Calculations on Hf on Al's site next to interstitial H in wurtzite AlN (space group P63mc) with r2SCAN (remark: at or just beyond a band edge in HSE06) yield a transition level above valence band (-1/-2) of 5.32 eV. With r²SCAN+U, we obtain for the (110) surface of inverse trirutile Cr2WO6 (space group P42/mnm) (ending in 3 O over Cr4W2O6) a calculated gap at face of 0.47 eV. With r2SCAN, we obtain for a (01-11) slab of hexagonal La2O3 (space group P-3m1, trigonal) (O termination above La) an outer atoms move out from slab middle (O) of -0.09 Å. With r²SCAN+rVV10 with HSE06 band edges, we obtain for a Co dopant on a Cd site (Co_Cd) in Cd1 S1 (space group P63mc, hexagonal) (site 2a at 0 0 0, in the growth that favours it most) (remark: further charges may be stable) a formation energy with Fermi level in mid gap of 0.19 eV. With r²SCAN+rVV10 with HSE06 band edges, we obtain for a Li dopant on a Mg site (Li_Mg) in Hg2 Mg1 S3 (space group Imm2, orthorhombic) a transition level above valence band (+1/-1) of 0.33 eV and a transition level below conduction band (+1/-1) of 1.21 eV. Calculations on a (10-12) slab of hibonite (CaAl12O19) (half a plane of Al termination above AlO) with r2SCAN yield a work function of 5.1 eV. Calculations on the (010) surface of CdSb2 (space group Pna21) (ending in Cd over Sb and Sb, from the bulk band edges) with HSE06 yield an electron affinity of 3.2 eV. Calculations on a Te dopant on an As site adjacent to a S dopant on an As site (Te_As–S_As) in zinc blende GaAs (space group F-43m, cubic) with HSE06 (remark: the host may rearrange around S_As–Te_As(0)) yield a binding energy (positive if they attract) (S_As(+1) + Te_As(+1) + 2 e⁻ → S_As–Te_As(0)) of 0.03 eV.